When Y4Pt2GeAs in Pm is calculated with r²SCAN, the magnetic moment is 0.00 μB per atom.
When LaYMg4 in F-43m is calculated with r²SCAN, the magnetic moment is 0.00 μB per atom.
When La3NdHf4O14 in R-3m is calculated with r²SCAN (remark: 4f moments left out), the magnetic moment is 0.00 μB per atom.
We ran HSE06 on CuHg2InSe4 in Cm and found that its magnetic moment is 0.00 μB per atom.